crystal; system; theory; remark; result
AlAs (F-43m) with Ge replacing 1.56% of the As atoms (3.4×10²⁰ cm⁻³); neutral dopants in a periodic supercell, undoped r2SCAN lattice parameters, without SOC; TASK on r2SCAN geometries; "not checked against measurements; its carriers are neither clearly free nor bound; the valence band edge is ill-defined"; "mean energy of the minority-spin Ge p level in the valence band (above the valence band edge) -0.130 eV; bottom of the minority-spin Ge p level in the valence band (above the valence band edge) -0.20 eV; top of the minority-spin Ge p level in the valence band (above the valence band edge) -0.050 eV; filling of the minority-spin Ge p level in the valence band 100 %; share on Ge of the minority-spin Ge p level in the valence band 29 %"
Sn–O bond cleavage in Sn(CH3)(OH)2-OSn(OH)2CH3 (tin-oxo photoresist cluster model) by H3PO4 in aqueous solution; 3 additional explicit water molecules, 1 M etchant, pathway in which the metal first binds the incoming group; B3LYP-D4/C-PCM; "this method missed its lab check; a deeper minimum may come first, from which it would be higher; rough, as its top isn't a saddle; the metal has fewer neighbors than in many solids, so may react far more easily than its film; the metal may hold too few waters; ωB97M-V's barriers on metals are below measured ones; forms with a further bridge, which can be much lower, were left out"; Gibbs energy rise at 25 °C (between the two points that set ωB97M-V's barrier) 21.3 kJ/mol